Computed values

When Mo substituting for V in BaV2P2 in I4/mmm (1 in 10) is calculated with PBEsol, the substitution energy is 0.35 eV.
We ran HSE06 on the (110) surface of BaScAuTe3 in Cmcm (4.2 Å film) (remark: doubtful: it includes the strain energy of another functional's geometry) and found that its surface energy is 0.45 J/m².
When Sc2W2C3 in C2/m is calculated with r2SCAN+SOC, the density of states within about 0.2 eV of the Fermi level is 0.304 states/eV per atom.
We ran HSE06 on Ge substituting for Sn (site 1 of 7) in Co2Sn13 in P-1 (1 in 26) and found that its substitution energy is -0.01 eV.
We ran HSE06 on the (001) facet of Ge1 Ni1 in No. 129 (14.4 Å thick layer) and found that its work function is 4.67 eV.
When a Sc-on-Ti substitution in Ga2 Ti1 Zr2 in No. 12 (1/7 substitution) is calculated with vdW-DF-cx (remark: doubtful: it includes the strain energy of another functional's geometry), the substitution energy is 0.02 eV.
We ran SOGGA on an Ag-on-Pd substitution in Mg5 Pd1 Zn2 in No. 69 (1/4 substitution) (remark: doubtful) and found that its density of states within about 0.4 eV of the Fermi level is 0.309 states/eV per atom.
We ran PET-OMat-S (machine-learned potential) on Al2 Fe1 Mn4 V1 in No. 123 and found that its volume is 12.2 Å³ per atom.
When ordered Hf₀.₅Zr₀.₅S₀.₅Se₁.₅ in No. 8 is calculated with HSE06@PBE, the calculated band gap is 1.27 eV.
We ran PBEsol on an Ag-on-Mg substitution in chalcopyrite MgGeP₂ (1/10 substitution) (remark: doubtful) and found that its net spin moment of the cell is 0.295 μB and its largest spin moment on one atom is 0.036 μB.
When the (100) facet of Ca2 Cu1 Fe1 O3 S1 in No. 129 (3.7 Å thick layer) is calculated with HISS, the largest spin moment on one atom is 3.933 μB.
We ran r2SCAN+D3(BJ) on a neutral Ga-on-Te antisite in In2Ga2S3Te in P3m1 (32-atom cell) (remark: doubtful: the moment doesn't fit the electron count, so bands are partly filled on this k-mesh) and found that its net spin moment of the cell is 0.751 μB and its largest spin moment on one atom is 0.119 μB.
When Co1 Cu1 Ni2 in No. 123 is calculated with r2SCAN, the density of states within about 0.4 eV of the Fermi level is 0.806 states/eV per atom, the spin polarisation near the Fermi level is -63.79 % and the largest spin moment on one atom is 2.006 μB.
When the (100) facet of Ir2 Mg2 Si1 in No. 127 (12.2 Å thick layer) is calculated with HSE06, the calculated band gap is 0.00 eV.
We ran mBEEF on B3 In1 N4 in No. 156 (remark: doubtful: it includes the strain energy of another functional's geometry) and found that its energy of formation is -0.31 eV per atom.
When Cl substituting for S (site 5 of 5) in Pb2Sn2HgS5 in Cm (1 in 15) is calculated with HSE06 (remark: doubtful: it includes the strain energy of another functional's geometry), the substitution energy is -0.10 eV.
We ran rVV10 on Cl substituting for I in PtBr2I2 in Cmmm (1 in 10) and found that its calculated gap between filled and empty levels is 0.074 eV.
When C3 Ge1 Si4 in No. 31 is calculated with r2SCAN, the energy of formation is 0.09 eV per atom.
We ran HSE06 on Hf6Fe5Ni in Immm and found that its density of states within about 0.4 eV of the Fermi level is 0.393 states/eV per atom.
We ran PBEsol on a neutral interstitial H atom in La3 O7 Sb1 in No. 63 (44 atoms per supercell) and found that its net spin moment of the cell is 0.986 μB and its largest spin moment on one atom is 0.160 μB.
When Ga2AlB2P5 in Cm is calculated with PBEsol, the longitudinal speed of sound in a polycrystal is 7.675 km/s, the transverse speed of sound in a polycrystal is 4.579 km/s and the elastic Debye temperature is 595.0 K.
When a neutral Nb monovacancy (site 1 of 3) in C2 Nb5 in No. 2 (28-atom host supercell, C-rich regime) is calculated with PBEsol, the defect formation energy is 3.63 eV.
When a neutral Te interstitial in AgAlSiTe4 in I-4 (35-atom cell, from the pure elements) is calculated with optB88-vdW (remark: doubtful: it includes the strain energy of another functional's geometry), the defect formation energy is 2.41 eV.
We ran r2SCAN on Co4 Cu5 in No. 139 and found that its net moment is 0.82 μB per atom.
When the (110) facet of Pd1 Rh4 Ta5 in No. 123 (8.0 Å thick layer) is calculated with r2SCAN+SOC (remark: doubtful: it includes the strain energy of another functional's geometry), the surface energy is 2.73 J/m².
We ran HSE06 on a (001) slab of Au1 In1 (~13 Å thick, outermost In replaced by Ag) and found that its calculated band gap is 0.00 eV.
When the (001) facet of Mo1 W2 in No. 63 (8.9 Å thick layer) is calculated with PBEsol, the work function is 4.85 eV.
We ran PBEsol+DMFT on Mn3 Sb2 in No. 166 and found that its largest lasting moment of a d shell in the paramagnet is 2.159 μB and its largest instantaneous moment of a d shell is 2.755 μB.
We ran r2SCAN on a neutral S monovacancy (site 2 of 5) in Cd6 S5 Se1 in No. 8 (36 atoms per supercell) and found that its mean outward shift of the defect site's first shell of neighbours is -0.243 Å and its largest shift of a host atom is 0.662 Å.
When Cd1 Hg5 S3 Se3 in No. 8 is calculated with PET-OMAD-S (machine-learned potential), the shear modulus (Hill average) is 13.97 GPa, the Young's modulus (Hill average) is 38.57 GPa, the highest zone-centre vibration of the computed cell is 260.7 cm⁻¹, the energy of mixing from Hg2SSe and Cd2SSe in the R3m structure is 4.634 meV/atom, the Poisson's ratio (Hill average) is 0.380 and the longitudinal speed of sound in a polycrystal is 3.116 km/s.
When Nb3 Pd1 in No. 65 is calculated with r2SCAN+SOC, the volume is 17.1 Å³ per atom.
We ran WC on a neutral interstitial C atom in Cr1 In1 Pt6 in No. 123 (32 atoms per supercell) and found that its density of states within about 0.4 eV of the Fermi level is 0.850 states/eV per atom, its spin polarisation near the Fermi level is 43.59 % and its largest spin moment on one atom is 2.766 μB.